Q: What does PET-OMat-S (machine-learned potential) give for ZrTi2Pd3Si3 [P3m1]?
A: The lowest optical phonon at the zone centre (negative if imaginary) is 80.01 cm⁻¹.

Q: What does DFT (PBEsol) give for SnGa2MgAs4 [I-42m]?
A: The lowest optical phonon at the zone centre (negative if imaginary) is 62.30 cm⁻¹, the mean lattice thermal conductivity at 300 K is 11.51 W/(m K), the lattice thermal conductivity along the c axis at 300 K is 11.56 W/(m K) and the mean lattice thermal conductivity at 300 K with a single isotope of each element is 11.69 W/(m K).

Task: estimate the DFT (r2SCAN) result for ordered Ga0.5Al0.5P [P-4m2] (ε_biax = -0.5% in the (001) plane).
Answer: lowest optical phonon at the zone centre (negative if imaginary) 130.1 cm⁻¹, mean lattice thermal conductivity at 300 K 54.71 W/(m K), lattice thermal conductivity across the c axis at 300 K 58.26 W/(m K), lattice thermal conductivity along the c axis at 300 K 47.61 W/(m K) and mean lattice thermal conductivity at 300 K with a single isotope of each element 56.37 W/(m K)

Task: estimate the optB88-vdW result for 4H-Ag [P63/mmc] (+2% equibiaxial strain in (0001), other strain components zero).
Answer: lowest optical phonon at the zone centre (negative if imaginary) 59.20 cm⁻¹

Task: estimate the DFT (r2SCAN) result for SrAl2C2 [P-3m1] (-0.5% biaxial strain in the (0001) plane).
Answer: lowest optical phonon at the zone centre (negative if imaginary) 144.7 cm⁻¹, mean lattice thermal conductivity at 300 K 22.15 W/(m K), lattice thermal conductivity across the c axis at 300 K 25.76 W/(m K), lattice thermal conductivity along the c axis at 300 K 14.93 W/(m K) and mean lattice thermal conductivity at 300 K with a single isotope of each element 22.35 W/(m K)

Q: What does rVV10 give for MnSe2 [P-3m1] (fixed MnS2 cell)?
A: The lowest optical phonon at the zone centre (negative if imaginary) is 154.0 cm⁻¹.

Q: What does DFT (PBEsol) give for Cs2H2S [I4/mmm] (remark: doubtful: two programs disagree under PBEsol)?
A: The lowest optical phonon at the zone centre (negative if imaginary) is -106.3 cm⁻¹.

Task: estimate the r2SCAN+D3(BJ)-ATM result for BeRbK3As2 [R3m].
Answer: lowest optical phonon at the zone centre (negative if imaginary) 40.45 cm⁻¹, mean electronic relative permittivity 4.217 and long-wavelength refractive index (mean over directions) 2.054

Q: What does EAM (force field) give for AuNiPdTi [I-4m2]?
A: The lowest optical phonon at the zone centre (negative if imaginary) is 118.5 cm⁻¹.

Task: estimate the hybrid DFT (HSE06) result for Ga5P4Sb [Imm2] (+0.5% biaxial strain in the (100) plane).
Answer: lowest optical phonon at the zone centre (negative if imaginary) 64.69 cm⁻¹

Q: What does DFT (r2SCAN) give for BiPtBaO6 [P312] (+0.5% strain applied along the [11-20] axis)?
A: The lowest optical phonon at the zone centre (negative if imaginary) is 88.49 cm⁻¹.

Q: What does hybrid DFT (HSE06) give for CoRhTa [P63/mmc] (ε_biax = +3% in the (0001) plane)?
A: The lowest optical phonon at the zone centre (negative if imaginary) is 73.44 cm⁻¹.